Task: estimate the r2SCAN+rVV10 result for MoOCl4 adsorbed on a full inhibitor layer of butylphosphonic acid (bound by BuPO3H2 + OH* → PC4H10O3* + H2O; 3.4 per nm²), less one molecule per cell, on a-SiO₂ with a surface OH coverage of 4.1 per nm² (1.45 nm² surface unit cell) (remark: one patch of a glass that a learned potential made; the slab has a lower form).
Answer: minimum Cl(molecule)–H(surface) distance 2.21 Å, shortest distance from the molecule's Mo to an inhibitor's O 2.17 Å, Mo height of the precursor above the pristine layer's top heavy atom -2.9 Å and net molecular charge in the adsorbed state (Bader partitioning) -0.09 e